At the scalar-relativistic LDA level, an isolated pair of neutral Ar and Ti atoms (lowest electronic state found, relative to the separate atoms) (remark: not checked against measurements) shows an interatomic potential at 1.1 Å of 54.43 eV, an interatomic potential at 1.2 Å of 36.86 eV, an interatomic potential at 1.3 Å of 24.98 eV, an interatomic potential at 1.4 Å of 16.82 eV, an interatomic potential at 1.5 Å of 11.18 eV and an interatomic potential at 1.6 Å of 7.304 eV.
At the scalar-relativistic r2SCAN level, a neutral Sr atom interacting with a neutral W atom in vacuum (zero of energy at infinitely separated atoms, lowest electronic state obtained) (remark: not checked against measurements; lacks spin-orbit coupling, which matters here) shows an interatomic potential at 1.1 Å of 144.0 eV, an interatomic potential at 1.2 Å of 92.90 eV, an interatomic potential at 1.3 Å of 60.73 eV, an interatomic potential at 1.4 Å of 39.64 eV, an interatomic potential at 1.5 Å of 25.46 eV and an interatomic potential at 1.6 Å of 16.16 eV.
At the scalar-relativistic PBE0 level, a neutral Li atom interacting with a neutral Tl atom in vacuum (zero of energy at infinitely separated atoms, lowest electronic state obtained) (remark: not checked against measurements) shows an interatomic potential at 0.125 Å of 9961.6 eV, an interatomic potential at 0.15 Å of 7067.6 eV, an interatomic potential at 0.2 Å of 3925.6 eV, an interatomic potential at 0.25 Å of 2426.8 eV, an interatomic potential at 0.3 Å of 1608.2 eV and an interatomic potential at 0.35 Å of 1106.3 eV.
According to scalar-relativistic ωB97M-V, a neutral Na atom interacting with a neutral Kr atom in vacuum (zero of energy at infinitely separated atoms, lowest electronic state obtained) (remark: not checked against measurements) has an interatomic potential at 1.8 Å of 5.014 eV, an interatomic potential at 2 Å of 2.501 eV, an interatomic potential at 2.2 Å of 1.284 eV, an interatomic potential at 2.4 Å of 0.694 eV, an interatomic potential at 2.6 Å of 0.403 eV and an interatomic potential at 2.8 Å of 0.252 eV.
At the scalar-relativistic CCSD(T) level, a neutral Na atom interacting with a neutral Si atom in vacuum (zero of energy at infinitely separated atoms, lowest electronic state obtained) (remark: not checked against measurements) shows an interatomic potential at 2.4 Å of -1.189 eV.
At the scalar-relativistic ωB97M-V level, an isolated neutral Ta–Ta atom pair (zero of energy at infinitely separated atoms, lowest electronic state obtained) (remark: not checked against measurements; lacks spin-orbit coupling, which matters here) shows an interatomic potential at 1.1 Å of 152.9 eV, an interatomic potential at 1.2 Å of 91.74 eV, an interatomic potential at 1.3 Å of 54.58 eV, an interatomic potential at 1.4 Å of 31.74 eV, an interatomic potential at 1.5 Å of 17.81 eV and an interatomic potential at 1.6 Å of 9.508 eV.
At the scalar-relativistic CCSD(T) level, a neutral Rh atom interacting with a neutral Sb atom in vacuum (zero of energy at infinitely separated atoms, lowest electronic state obtained) (remark: not checked against measurements) shows an interatomic potential at 1 Å of 258.9 eV, an interatomic potential at 1.1 Å of 168.8 eV, an interatomic potential at 1.2 Å of 109.0 eV, an interatomic potential at 1.3 Å of 69.76 eV, an interatomic potential at 1.4 Å of 43.89 eV and an interatomic potential at 1.5 Å of 26.64 eV.
According to scalar-relativistic PBE0, a neutral As atom interacting with a neutral Sn atom in vacuum (zero of energy at infinitely separated atoms, lowest electronic state obtained) (remark: not checked against measurements) has an interatomic potential at 0.3 Å of 9935.8 eV, an interatomic potential at 0.35 Å of 6705.6 eV, an interatomic potential at 0.4 Å of 4744.7 eV, an interatomic potential at 0.45 Å of 3348.4 eV, an interatomic potential at 0.5 Å of 2397.2 eV and an interatomic potential at 0.6 Å of 1335.0 eV.
According to scalar-relativistic LDA, a neutral Sb atom interacting with a neutral Pt atom in vacuum (zero of energy at infinitely separated atoms, lowest electronic state obtained) (remark: not checked against measurements; lacks spin-orbit coupling, which matters here) has an interatomic potential at 2 Å of -2.846 eV and an interatomic potential at 2.2 Å of -4.590 eV.
At the scalar-relativistic ωB97M-V level, an isolated neutral Pt–Pt atom pair (zero of energy at infinitely separated atoms, lowest electronic state obtained) (remark: not checked against measurements; lacks spin-orbit coupling, which matters here) shows an interatomic potential at 1.2 Å of 127.3 eV, an interatomic potential at 1.3 Å of 80.75 eV, an interatomic potential at 1.4 Å of 49.95 eV, an interatomic potential at 1.5 Å of 30.32 eV, an interatomic potential at 1.6 Å of 17.78 eV and an interatomic potential at 1.8 Å of 4.564 eV.
At the scalar-relativistic LDA level, an isolated pair of neutral Be and Ga atoms (lowest electronic state found, relative to the separate atoms) (remark: not checked against measurements) shows an interatomic potential at 1.4 Å of 4.831 eV, an interatomic potential at 1.5 Å of 2.912 eV, an interatomic potential at 1.6 Å of 1.610 eV, an interatomic potential at 1.8 Å of 0.088 eV, an interatomic potential at 2 Å of -0.804 eV and an interatomic potential at 2.2 Å of -1.128 eV.
According to scalar-relativistic r2SCAN, a neutral Ar atom interacting with a neutral Lu atom in vacuum (zero of energy at infinitely separated atoms, lowest electronic state obtained) (remark: not checked against measurements) has an interatomic potential at 3.5 Å of 0.043 eV.
According to scalar-relativistic MP2, a neutral N atom interacting with a neutral In atom in vacuum (zero of energy at infinitely separated atoms, lowest electronic state obtained) (remark: not checked against measurements) has an interatomic potential at 0.15 Å of 11216.0 eV, an interatomic potential at 0.2 Å of 6546.8 eV, an interatomic potential at 0.25 Å of 4070.6 eV, an interatomic potential at 0.3 Å of 2662.4 eV, an interatomic potential at 0.35 Å of 1830.9 eV and an interatomic potential at 0.4 Å of 1313.8 eV.
According to scalar-relativistic CCSD(T), a neutral Cs atom interacting with a neutral Ir atom in vacuum (zero of energy at infinitely separated atoms, lowest electronic state obtained) (remark: not checked against measurements; less sure, as one determinant describes the pair poorly) has an interatomic potential at 0.6 Å of 2499.3 eV, an interatomic potential at 0.7 Å of 1446.2 eV and an interatomic potential at 0.8 Å of 866.7 eV.
According to scalar-relativistic LDA, a neutral Li atom interacting with a neutral Ti atom in vacuum (zero of energy at infinitely separated atoms, lowest electronic state obtained) (remark: not checked against measurements) has an interatomic potential at 0.7 Å of 70.22 eV, an interatomic potential at 0.8 Å of 44.41 eV, an interatomic potential at 0.9 Å of 27.68 eV, an interatomic potential at 1 Å of 17.07 eV, an interatomic potential at 1.1 Å of 10.54 eV and an interatomic potential at 1.2 Å of 6.598 eV.
According to scalar-relativistic CCSD(T), a neutral Hg atom interacting with a neutral Bi atom in vacuum (zero of energy at infinitely separated atoms, lowest electronic state obtained) (remark: not checked against measurements; lacks spin-orbit coupling, which matters here) has an interatomic potential at 1.2 Å of 181.3 eV, an interatomic potential at 1.3 Å of 119.0 eV, an interatomic potential at 1.4 Å of 77.68 eV, an interatomic potential at 1.5 Å of 50.93 eV, an interatomic potential at 1.6 Å of 33.48 eV and an interatomic potential at 1.8 Å of 14.50 eV.